Calculated properties

- SiN(C(CH3)(NCH3))(CH3) adsorbed on Ru(10-11): r2SCAN+rVV10//rev-vdW-DF2 (remark: the same calculation in rev-vdW-DF2 missed its lab check; some starts fell apart, so it may be short-lived) formation energy (against CH4(g), NH3(g), SiH4(g) and H2(g)) 0.53 eV
- F on P's site in free-standing monolayer phosphorene: HSE06 (remark: such sites, shapes and spins missed their lab check) Bader charge of the F atom (charge -1) -0.85 e
- L12 NbZn<sub>3</sub>: r2SCAN (remark: not checked against measurements) share of the projected density of states at the Fermi level (Nb s orbitals) 1 %, share of the projected density of states at the Fermi level (Nb p orbitals) 1 %, share of the projected density of states at the Fermi level (Nb d orbitals) 77 %, share of the projected density of states at the Fermi level (Zn s orbitals) 1 %, share of the projected density of states at the Fermi level (Zn p orbitals) 17 %, share of the projected density of states at the Fermi level (Zn d orbitals) 3 %
- the gas-phase dissociative electron attachment e⁻ + RuClBr2 → RuBr2 + Cl⁻: B2GP-PLYP-D3(BJ)//ωB97X-D3(BJ) (remark: not checked against measurements) thermochemical threshold energy at 0 K -0.93 eV
- gas-phase dissociative ionization e⁻ + GeMe2(iPr) → GeMe(iPr) + CH3⁺ + 2 e⁻: ωB97M-V//ωB97X-D3(BJ) (remark: not checked against measurements) thermochemical threshold energy at 0 K 11.80 eV
- α-cristobalite SiO<sub>2</sub>(101) surface with a single-silanol density of 4.9 nm⁻², reaction O-Mo(NtBu)2(NMe2)* + H2O → O-Mo(NtBu)(NHtBu)(NMe2)(OH)* (addition across a double bond; following O-H* + Mo(NtBu)2(NMe2)2 → O-Mo(NtBu)2(NMe2)* + HNMe2; the grafted Mo is bonded to one O of the surface), surface cell area 1.63 nm²: ωB97M-V//r2SCAN+rVV10 (remark: not checked against measurements) adsorption energy before reaction (negative if bound) -0.19 eV, reaction energy (from the separated reactants to the product) 0.10 eV, reaction energy (from the separated reactants to the product, at the best site found) -0.26 eV
- an adlayer of NO on Mo(110), 1.12 nm² cell: r2SCAN+rVV10//rev-vdW-DF2 (remark: at best metastable in rev-vdW-DF2; lies above a mixture of thinner and denser layers in rev-vdW-DF2) mean adsorption energy per adsorbate (negative if bound) (15.2 per nm²) -2.47 eV
- amorphous-phase MgSiO<sub>3</sub>, reaction Si-O + NH3 → Si-NH2 + H-O of one molecule with one Si-O bond, at one 1.56 Å bond picked for a low transition state and for a low product, with the attacked Si bonded to 4 O, and the leaving O to 1 Si and 1 Mg at an angle of 135° to the bond: PBE0-D3(BJ) on r2SCAN+rVV10 geometries (remark: a learned potential made the glass; the attacked bond doesn't fully break) theoretical gap of the cell at Γ (in the product) 6.17 eV